Task: estimate the B3LYP result for the (11-20) hexagonal indium(III) nitride surface (d_slab = 7.2 Å).
Answer: E_vac − E_CBM 4.50 eV
When InN (P63mc) is measured, the electron affinity is 5.8 eV (approximate).